Calculations on Hf7Rh6 in R-3m, #166 with MACE-MPA-0 (machine-learned potential) yield a mean atomic volume of 17.9 A^3/atom.